Calculated properties

r²SCAN predicts that the Ga_{Ta} defect in cubic double perovskite Sr2AlTaO6 (1/4 substitution) has a lattice constant a of 7.771 Å, a mean distance from the doped site to its 6 nearest neighbours of 1.985 Å and a change in volume per atom of -0.611 %. r²SCAN predicts that In substituting for Al (next to 6 Al, 3 Cu and 3 W) in WMoCu2Al8 in P312 (1 in 24) has a lattice constant a of 4.920 Å, a lattice constant c of 8.516 Å, a mean distance from the doped site to its 12 nearest neighbours of 2.823 Å and a change in volume per atom of 1.427 %. Experiment gives TaB2 (P6/mmm) a = 3.088 Å (AlB2 type, X-ray diffraction). r²SCAN predicts that AlB2-type TaB2 has a lattice constant a of 3.089 Å and a lattice constant c of 3.309 Å. r²SCAN gives the W_{Ta} defect (site 2 of 4) in monoclinic Ta2NbCN2 in Cm (1/12 substitution) a lattice constant a of 7.699 Å, a lattice constant b of 2.975 Å, a lattice constant c of 11.77 Å, a mean distance from the doped site to its 6 nearest neighbours of 2.219 Å and a change in volume per atom of -0.473 %. HSE gives the As_{Bi} defect in monoclinic BiBO3 in P21/c (1/8 substitution) a lattice constant a of 6.632 Å, a lattice constant b of 5.089 Å, a lattice constant c of 8.389 Å, a mean distance from the doped site to its 6 nearest neighbours of 2.348 Å and a change in volume per atom of 0.439 %. r²SCAN predicts that Ta4AlS8 in F-43m has a lattice constant a of 9.976 Å. r²SCAN gives the Mg_{Al} defect in purple plague (AuAl2) in Fm-3m (doped with 6.25% magnesium) a lattice constant a of 6.029 Å, a mean distance from the doped site to its 4 nearest neighbours of 2.660 Å and a change in volume per atom of 0.905 %. r²SCAN gives BaCaPdAg in C2 a lattice constant a of 4.298 Å, a lattice constant b of 11.60 Å, a lattice constant c of 4.672 Å, a density of 5.586 g/cm³, a mean distance to the nearest neighbour of 2.994 Å and a mean distance from Ca to its 7 nearest neighbours of 3.248 Å.